When the reaction Si-C + HF → Si-F + H-C of one molecule with one Si-C bond in a-SiBCN containing 8 at.% H (Si28B24N54C8H10 cell) (at one 1.77 Å bond picked for a low product, with the attacked Si bonded to 2 N and 1 C, and the leaving C to 1 B and 2 Si at angles of 110° and 117° to the bond) is calculated with PBE0-D3(BJ) on r2SCAN+rVV10 geometries (remark: the glass is a bond-switching model; this glass's gap and easiest reactions may be those of defects; the molecule splits at another bond first; the attacked bond doesn't fully break), the calculated zone-centre energy gap of the cell at the product geometry is 3.93 eV.
When the reaction Si-H + H2 → Si-H + H2 of one molecule with one Si-H bond in hydrogenated amorphous silicon-carbon alloy (a-SiC:H) with 42 at.% H (model composition Si40C44H60) (at one 1.47 Å bond picked for a low transition state, with the attacked Si bonded to 1 H and 3 C, and the leaving H to 1 Si) is calculated with PBE0-D3(BJ) on r2SCAN+rVV10 geometries (remark: the glass is a bond-switching model), the calculated E_LUMO − E_HOMO at Γ for the starting cell without the molecule is 4.47 eV, the calculated Γ-point band gap of the supercell in the pre-reaction complex is 4.47 eV, the calculated transition-state band gap at Γ is 4.44 eV and the calculated zone-centre energy gap of the cell at the product geometry is 4.47 eV.
We ran PBE0-D3(BJ) on r2SCAN+rVV10 geometries on the reaction P-O + NH3 → P-NH2 + H-O of one molecule with one P-O bond in BPSG with an atomic ratio B:P:Si = 3:2:14 (modeled as Si28B6P4O75) (at one 1.56 Å bond picked as typical, with the attacked P bonded to 4 O, and the leaving O to 1 P and 1 Si at an angle of 151° to the bond) (remark: the glass is a bond-switching model) and found that its calculated E_LUMO − E_HOMO at Γ for the starting cell without the molecule is 7.81 eV, its calculated Γ-point band gap of the supercell in the pre-reaction complex is 6.19 eV and its calculated zone-centre energy gap of the cell at the product geometry is 7.55 eV.
When the reaction Si-C + NH3 → Si-NH2 + H-C of one molecule with one Si-C bond in amorphous SiOCN with 11% H (modelled as Si40O40N18C10H14) (at one 1.84 Å bond picked as typical, with the attacked Si bonded to 1 O and 3 C, and the leaving C to 2 H and 2 Si at angles of 105°, 109° and 114° to the bond) is calculated with PBE0-D3(BJ) on r2SCAN+rVV10 geometries (remark: the glass is a bond-switching model), the calculated E_LUMO − E_HOMO at Γ for the starting cell without the molecule is 6.46 eV, the calculated Γ-point band gap of the supercell in the pre-reaction complex is 6.30 eV, the calculated transition-state band gap at Γ is 5.44 eV and the calculated zone-centre energy gap of the cell at the product geometry is 6.49 eV.
We ran PBE0-D3(BJ) on r2SCAN+rVV10 geometries on the reaction Zn-O + H2O → Zn-OH + H-O of one molecule with one Zn-O bond in amorphous InGaZnO4 (at one 1.99 Å bond picked for a low product, with the attacked Zn bonded to 4 O, and the leaving O to 1 Ga, 1 Zn and 1 In at angles of 100° and 116° to the bond) (remark: a learned potential made the glass; the molecule falls apart with no barrier) and found that its calculated zone-centre energy gap of the cell at the product geometry is 3.41 eV.
We ran r2SCAN+rVV10 on the reaction Si-CH3 + HF → Si-F + CH4 of one molecule with one Si-CH3 bond in hydrogenated amorphous silicon carbon nitride (SiCN:H) with 39 at.% H (model composition Si36N22C28H54) (at one 1.87 Å bond picked for a low transition state, with the attacked Si bonded to 2 N and 2 C, and the leaving C to 3 H and 1 Si at angles of 110°, 111° and 113° to the bond) (remark: the glass is a bond-switching model) and found that its calculated E_LUMO − E_HOMO at Γ for the starting cell without the molecule is 4.08 eV, its calculated Γ-point band gap of the supercell in the pre-reaction complex is 4.12 eV, its calculated transition-state band gap at Γ is 4.08 eV and its calculated zone-centre energy gap of the cell at the product geometry is 4.09 eV.
When the reaction Sc-O + H2O → Sc-OH + H-O of one molecule with one Sc-O bond in Sc2O3 in the amorphous state (at one 2.31 Å bond picked as typical, with the attacked Sc bonded to 7 O, and the leaving O to 4 Sc at angles of 90°, 100° and 132° to the bond) is calculated with PBE0-D3(BJ) on r2SCAN+rVV10 geometries (remark: a learned potential made the glass), the calculated E_LUMO − E_HOMO at Γ for the starting cell without the molecule is 6.29 eV, the calculated Γ-point band gap of the supercell in the pre-reaction complex is 6.14 eV and the calculated zone-centre energy gap of the cell at the product geometry is 6.31 eV.
When the reaction Si-Si + HF → Si-F + H-Si of one molecule with one Si-Si bond in hydrogenated silicon-rich silicon nitride (SRN, a-SiN:H, H atomic fraction 13%) represented by Si52N56H16 (at one 2.56 Å bond picked for a low transition state, with the attacked Si bonded to 1 H, 2 N and 1 Si, and the leaving Si to 1 N and 3 Si at angles of 89°, 118° and 126° to the bond) is calculated with PBE0-D3(BJ) on r2SCAN+rVV10 geometries (remark: the glass is a bond-switching model), the calculated E_LUMO − E_HOMO at Γ for the starting cell without the molecule is 4.08 eV, the calculated Γ-point band gap of the supercell in the pre-reaction complex is 4.07 eV and the calculated zone-centre energy gap of the cell at the product geometry is 4.12 eV.
We ran PBE0-D3(BJ) on r2SCAN+rVV10 geometries on the reaction Ti-O + NH3 → Ti-NH2 + H-O of one molecule with one Ti-O bond in TiO2 in the amorphous state (at one 2.02 Å bond picked as typical, with the attacked Ti bonded to 6 O, and the leaving O to 3 Ti at angles of 109° and 129° to the bond) (remark: a learned potential made the glass; the attacked bond doesn't fully break) and found that its calculated transition-state band gap at Γ is 4.78 eV and its calculated zone-centre energy gap of the cell at the product geometry is 4.67 eV.
When the reaction P-O + H2 → P-H + H-O of one molecule with one P-O bond in P-doped silica glass (PSG, atomic P/Si = 1/8, Si32P4O74 supercell) (at one 1.58 Å bond picked for a low transition state, with the attacked P bonded to 4 O, and the leaving O to 1 P and 1 Si at an angle of 143° to the bond) is calculated with r2SCAN+rVV10 (remark: the glass is a bond-switching model; the highest of 2 saddles; the H passes by way of another atom; a higher saddle may lie on the way), the calculated transition-state band gap at Γ is 4.36 eV.
We ran PBE0-D3(BJ) on r2SCAN+rVV10 geometries on the reaction Mg-O + HF → Mg-F + H-O of one molecule with one Mg-O bond in amorphous MgSiO3 (at one 1.86 Å bond picked for a low transition state, with the attacked Mg bonded to 5 O, and the leaving O to 1 Si and 1 Mg at an angle of 148° to the bond) (remark: a learned potential made the glass; the molecule falls apart with no barrier; the attacked bond doesn't fully break) and found that its calculated zone-centre energy gap of the cell at the product geometry is 6.40 eV.
When the reaction Si-N + NH3 → Si-NH2 + H-N of one molecule with one Si-N bond in Si4O5N2 in the amorphous state (at one 1.71 Å bond picked as typical, with the attacked Si bonded to 1 O and 3 N, and the leaving N to 3 Si at angles of 113° and 119° to the bond) is calculated with PBE0-D3(BJ) on r2SCAN+rVV10 geometries (remark: a learned potential made the glass; the attacked bond doesn't fully break), the calculated transition-state band gap at Γ is 5.95 eV and the calculated zone-centre energy gap of the cell at the product geometry is 5.63 eV.